{"compound": "MnPt5", "space_group": "Cmmm", "system": "+2% isotropic strain within the (010) plane", "method": "PBEsol", "volume [Å³ per atom]": 14.9}
{"compound": "Nb2CN", "space_group": "P3m1", "method": "r2SCAN", "remark": "doubtful", "Fermi-surface average of vF [10⁵ m/s]": 3.428}
{"compound": "Ti4AlAg3", "space_group": "I4/mmm", "method": "PET-OMAD-S (machine-learned potential)", "S-wave velocity of the polycrystalline material [km s⁻¹]": 2.246, "Debye characteristic temperature from elastic data [K]": 298.4}
{"compound": "ScCd3AlO6", "space_group": "R3m", "method": "PBEsol", "volume [Å³ per atom]": 13.2}
{"compound": "NiPt2Zn", "space_group": "P4/mmm", "method": "PBEsol", "remark": "without LO-TO splitting", "highest-frequency Γ mode without LO–TO splitting [cm-1]": 238}
{"compound": "Ti4CO", "space_group": "P2/m", "method": "rev-vdW-DF2", "E_f [eV per atom]": -1.34}
{"compound": "Ca3AsF3", "space_group": "P21/m", "method": "SevenNet-0 (machine-learned potential)", "remark": "without LO-TO splitting", "highest-frequency Γ mode without LO–TO splitting [cm-1]": 437}
{"compound": "FePSe", "space_group": "Pmn21", "method": "HISS", "remark": "doubtful: it relaxed to a cell whose proportions differ from the given one's by over 8%", "maximum local spin moment [μB]": 1.235}
{"compound": "Ta3W2V", "space_group": "P4/mmm", "method": "PBEsol", "volume [Å³ per atom]": 16.2}
{"compound": "Ba2Y2LiAg3", "space_group": "I4mm", "method": "r2SCAN+SOC", "E_f [eV per atom]": -0.17}
{"compound": "TiSn2Se6", "space_group": "C2/m", "method": "r2SCAN+D3(BJ)", "E_f [eV per atom]": -0.68}
{"compound": "CsRb5Au2Br4", "space_group": "C2/m", "system": "-1% isotropic strain within the (001) plane", "method": "evGW@r2SCAN", "calculated smallest direct gap [eV]": 6.016}
{"compound": "VNb2W3", "space_group": "P4/mmm", "method": "PET-MAD-S 1.6 (machine-learned potential)", "volume [Å³ per atom]": 16.2}
{"compound": "Ga5P3Sb2", "space_group": "R3m", "system": "+1.6% strain applied along the [11-20] axis", "method": "SevenNet-0 (machine-learned potential)", "remark": "without LO-TO splitting", "highest-frequency Γ mode without LO–TO splitting [cm-1]": 340}
{"compound": "delafossite AgInO2", "space_group": "R-3m", "system": "+2.4% uniaxial strain along [1-100], other dimensions held", "method": "HSEsol", "lowest optical-branch frequency at the BZ center (negative for an imaginary mode) [cm-1]": 85.51}
{"compound": "Ba2SrMn2O8", "space_group": "R-3m", "method": "HSE12", "calculated band gap [eV]": 4.04}